Formula	Symmetry	System	Theory	Remark	⁹¹Zr isotropic hyperfine coupling constant [MHz]
monoclinic ZrO2	P21/c	interstitial Zr, charge +1, spin 1/2, about C1 symmetry, nucleus: Zr with 7 O at 2.13 to 2.29 Å and 1 Zr at 2.76 Å, 2.76 Å from the atom with the most spin	HSE06	hardly checked against measurements for such a metal; much of the isotropic part may be the PAW potential's error; the isotropic part is numerically unsure by about 3 MHz; the orbital term is left out, and may be large; the isotropic part lacks core polarization	-13.8
ordered Hf0.5Zr0.5O2	Pc	nearest-neighbor V_O–V_Zr pair, polar orthorhombic phase, Hf and Zr in alternate (001) planes, charge -1, spin 1/2, on the O site with 1 Hf and 2 Zr at a mean 2.11 Å, about C1 symmetry, nucleus: Zr with 8 O at 2.04 to 2.73 Å, 2.73 Å from the atom with the most spin	r2SCAN on HSE06 geometries	this charge is never the stable one; the isotropic part is numerically unsure by about 3 MHz; the isotropic part lacks core polarization; in a test radical the isotropic part was over 25% off the all-electron value	4.19